{"compound": "C₂₀H₈Se₂", "space_group": "No. 14", "method": "HSE06+D3", "mean distance from the Se site to its 2 nearest neighbours [Å]": 1.902}
{"compound": "C₆H₄Se₄", "space_group": "No. 14", "method": "HSE06+D3", "mean distance from the Se site to its 2 nearest neighbours [Å]": 1.886}
{"compound": "W₂SrSe₆", "space_group": "No. 12", "method": "r2SCAN", "mean distance from the Se site to its 2 nearest neighbours [Å]": 2.534}
{"compound": "C₁₆H₁₂Se₂", "space_group": "No. 4", "method": "HSE06+D3", "mean distance from the Se site to its 2 nearest neighbours [Å]": 1.876}
{"compound": "C₇H₄BrNSe", "space_group": "No. 4", "method": "HSE06+D3", "mean distance from the Se site to its 2 nearest neighbours [Å]": 1.802}
{"compound": "NbSeBr₂", "space_group": "No. 5", "method": "HSE06+D3", "mean distance from the Se site to its 2 nearest neighbours [Å]": 2.627}
{"compound": "C₂₆H₁₆Se₂", "space_group": "No. 14", "method": "HSE06+D3", "mean distance from the Se site to its 2 nearest neighbours [Å]": 1.881}
{"compound": "C₄O₂Se₄", "space_group": "No. 14", "method": "HSE06+D3", "mean distance from the Se site to its 2 nearest neighbours [Å]": 1.901}
{"compound": "C₂₈H₁₀F₈Se₄", "space_group": "No. 14", "method": "HSE06+D3", "mean distance from the Se site to its 2 nearest neighbours [Å]": 1.867}